Zn6SeTe5 (space group Pm, #6), neutral antisite zinc on the tellurium sublattice (site 2 of 5), 24-atom cell, from the pure elements; PBEsol; defect formation enthalpy ΔH_f 3.21 eV
V3Pt4Ni (space group Pmmm, #47), neutral platinum vacancy (next to 4 Ni, 4 Pt and 4 V), 32-atom cell, from the pure elements; MACE-MPA-0 (machine-learned potential); defect formation enthalpy ΔH_f 2.43 eV
LaY4Se5 (space group R-3m, #166), neutral selenium vacancy (site 2 of 3), 30-atom cell, from the pure elements; r2SCAN+SOC (remark: doubtful: it includes the strain energy of another functional's geometry); defect formation enthalpy ΔH_f 4.27 eV
La6IrO12 (space group R-3, #148), neutral lanthanum self-interstitial, 38-atom cell, from the pure elements; r2SCAN+D3(BJ)-ATM (remark: doubtful: the run may have ended in a false, metastable or unconverged electronic or spin state); defect formation enthalpy ΔH_f -3.73 eV